r²SCAN+rVV10 predicts that Si2C8P2O8 (No. 143) has a formation enthalpy of -1.46 eV per atom.
r²SCAN gives Co2FeS4 (Fd-3m) a formation enthalpy of -0.53 eV per atom.
r²SCAN predicts that Al3V7 (No. 87) has a formation enthalpy of -0.26 eV per atom.
r²SCAN+U+rVV10 gives manganous iodide (No. 60) a formation enthalpy of -0.79 eV per atom. Measurements on MnI2 (P-3m1) find a formation enthalpy of -243 kJ/mol (298 K).
r²SCAN+U predicts that Cs2MnO4 (Cmc21) has a formation enthalpy of -1.67 eV per atom.
r²SCAN+rVV10 predicts that PbCsAs (No. 31) has a formation enthalpy of -0.42 eV per atom.
r²SCAN predicts that GaZnP2N5 (No. 9) has a formation enthalpy of -0.55 eV per atom.
HSEsol predicts that CsGaSe2-mC16 (C2/c) has a formation enthalpy of -1.12 eV per atom.
r²SCAN predicts that Ga6Au2Pd (No. 139) has a formation enthalpy of -0.29 eV per atom.
rev-vdW-DF2 predicts that AuAgBr4 (No. 14) has a formation enthalpy of -0.19 eV per atom.
r²SCAN predicts that Mo2SrO7 (No. 49) has a formation enthalpy of -2.43 eV per atom.
r²SCAN+rVV10 predicts that monogermane (No. 199) has a formation enthalpy of 0.14 eV per atom.
r²SCAN0 predicts that caesium hexafluorophosphate (No. 166) has a formation enthalpy of -3.14 eV per atom. When CsPF6 (Fm-3m) is measured, the formation enthalpy is -2379 kJ/mol, or -3.082 eV/atom (298 K).
GGA-PBE gives Cr3YB4S12 (No. 155) a formation enthalpy of -0.59 eV per atom.
r²SCAN predicts that Y4Ca3Te9 (No. 166) has a formation enthalpy of -1.74 eV per atom.
r²SCAN gives ReTiBa2O6 (No. 194) a formation enthalpy of -2.86 eV per atom.
HSE06+D3 gives (C4H8O2)(Cl2) (No. 12) a formation enthalpy of -0.34 eV per atom.
r²SCAN predicts that half-Heusler PtMgSb has a formation enthalpy of -0.79 eV per atom.
r²SCAN gives ZnMgSr2Si2 (No. 26) a formation enthalpy of -0.43 eV per atom.
r²SCAN predicts that TmAg4Zn (R3m) has a formation enthalpy of -0.21 eV per atom.
r²SCAN+U predicts that MoRbTeF5 (No. 2) has a formation enthalpy of -2.43 eV per atom.
r²SCAN+U gives CoNb2O6 (C2/c) a formation enthalpy of -2.66 eV per atom.
r²SCAN+rVV10 predicts that Ir3GaSe5 (No. 31) has a formation enthalpy of -0.42 eV per atom.
r²SCAN gives PtH (P63/mmc) a formation enthalpy of 0.28 eV per atom.